Q: What does DFT (r2SCAN) give for Sc4SeS5 (space group C2/m)?
A: The formation enthalpy is -2.07 eV/atom.

Q: What does r²SCAN+rVV10 give for KAgIn₂S₄ (space group I4̄2m)?
A: The formation enthalpy is -0.76 eV/atom.

Task: estimate the DFT (r2SCAN) result for NbOF₃ (space group Imm2).
Answer: formation enthalpy -3.19 eV/atom

Task: estimate the HSEsol result for Tl₂Ag₇Zn₁₆Al₇Te₃₂ (space group Cm).
Answer: formation enthalpy -0.48 eV/atom

Task: estimate the r²SCAN+rVV10 result for Cs₄Zr₁₂C₉O₆ (space group P3̄).
Answer: formation enthalpy -1.66 eV/atom

Q: What does hybrid DFT (HSE06) give for Nb₁₁Mo₆ReO₄₈ (space group P1)?
A: The formation enthalpy is -2.36 eV/atom.

Q: What does DFT (r2SCAN) give for BaPrAlO₄ (space group P2₁2₁2₁)?
A: The formation enthalpy is -3.37 eV/atom.

Q: What does r²SCAN+rVV10 give for CuHgBeAlTe₄ (space group I4̄)?
A: The formation enthalpy is -0.35 eV/atom.